First-principles data

Within r2SCAN, CuCN2 (space group R-3m) (-4.5% uniaxial strain along [0001], other dimensions held) is found to have a density of states within about 0.2 eV of the Fermi level of 0.451 states/eV per atom, a mean Fermi velocity of 4.160 10⁵ m/s, an energy relative to the unstrained cell of 26.92 meV/atom and a uniaxial stress, positive in tension of -19.15 GPa.
Within PBEsol, Mn₂Pd₄InBi (space group #166) is found to have a density of states within about 0.2 eV of the Fermi level of 0.450 states/eV per atom, a spin polarisation near the Fermi level of -24.61 %, a shear modulus (Hill average) of 20.73 GPa, a Young's modulus (Hill average) of 59.15 GPa, an elastic constant C11 of 197.4 GPa and an elastic constant C12 of 115.6 GPa.
Sc₂CoRh₃Sn₂ (space group #69) (+1.5% uniaxial deformation along [100]) was studied in r2SCAN, where its volume equals 16.2 Å³ per atom.
Within LDA, Cr₃Co (space group #223) (-0.8% uniaxial deformation along [001]) is found to have a magnetic moment of 0.14 μB per atom.
Within SOGGA, Mg₃Cu₄Al (space group #139) is found to have a formation energy of -0.11 eV per atom.
Within PET-OMat-S (machine-learned potential), EuPd (space group #63) is found to have a formation energy of -0.72 eV per atom.
Li₁₀SiP₂Se₁₂ (space group #105) (+0.5% uniaxial deformation along [100]) was studied in HSE06, where its volume equals 22.5 Å³ per atom.
Within r2SCAN, Ca₂NbN₃ (space group #15) is found to have a lattice constant a of 5.915 Å, a lattice constant b of 10.64 Å, a lattice constant c of 12.03 Å, a density of 3.781 g/cm³, a mean distance to the nearest neighbour of 2.074 Å and a β of the conventional cell of 94.11 °.